First-principles data

With HSE06, we obtain for La on Hf's site next to a vacancy of O in monoclinic HfO2 (P21/c) (on the O site with 3 Hf neighbours at a mean 2.08 Å, net spin 0 μB at charge +1 and 1 μB at charge 0) (remark: the host also self-traps holes; such barriers missed their lab check, and real ones can be far lower) a classical capture barrier from the configuration-coordinate curves (hole capture at charge 0) of 2.06 eV and a Marcus capture barrier (hole capture at charge 0) of 1.48 eV.
With DD-r²SCAN, we obtain for a substitutional indium dopant in diamond cubic elemental silicon (net spin 1 μB at charge 0 and 0 μB at charge -1) (remark: depends on the cell's size; from an extrapolated curve; such barriers missed their lab check, and real ones can be far lower) a classical capture barrier from the configuration-coordinate curves (hole capture at charge -1) of 0.22 eV.
With HISS, we obtain for a platinum dopant on a gallium site in hexagonal gallium mononitride (net spin 2 μB at charge +1 and 3 μB at charge 0) (remark: from an extrapolated curve; such barriers missed their lab check, and real ones can be far lower) a classical capture barrier from the configuration-coordinate curves (hole capture at charge 0) of 0.16 eV.
With HSE06, we obtain for the silicon vacancy in beta-trisilicon tetranitride (net spin 0 μB at charge -2 and 1 μB at charge -3) (remark: a lower electronic state was found; one vibration describes it poorly; such barriers missed their lab check, and real ones can be far lower) a classical capture barrier from the configuration-coordinate curves (electron capture at charge -2) of 0.03 eV and a Marcus capture barrier (electron capture at charge -2) of 0.00 eV.
Calculations on a tellurium dopant on an oxygen site in monoclinic zirconium(IV) oxide (P2_1/c) (on the O site with 4 Zr neighbours at a mean 2.21 Å, net spin 0 μB at charge +6 and 1 μB at charge +5) with HISS (remark: it has rearranged away from the named sites; one charge is never the lowest (negative U); an unsure charge correction; one vibration describes it poorly; such barriers missed their lab check, and real ones can be far lower) yield a classical capture barrier from the configuration-coordinate curves (electron capture at charge +6) of 1.59 eV and a Marcus capture barrier (electron capture at charge +6) of 0.34 eV.
With HSE06, we obtain for an arsenic dopant on an oxygen site in beta-gallium sesquioxide (on the O site with 3 Ga neighbours at a mean 1.91 Å, net spin 1 μB at charge +2 and 0 μB at charge +1, in a metastable form at charge +1) (remark: one charge is never the lowest (negative U); such barriers missed their lab check, and real ones can be far lower) a classical capture barrier from the configuration-coordinate curves (electron capture at charge +2) of 0.19 eV and a Marcus capture barrier (electron capture at charge +2) of 0.19 eV.
With HISS, we obtain for interstitial iridium in α-quartz silicon(IV) oxide (P3_221) (net spin 2 μB at charge +1 and 1 μB at charge 0, in a metastable form at charge +1) (remark: from an extrapolated curve; such barriers missed their lab check, and real ones can be far lower) a classical capture barrier from the configuration-coordinate curves (electron capture at charge +1) of 2.00 eV.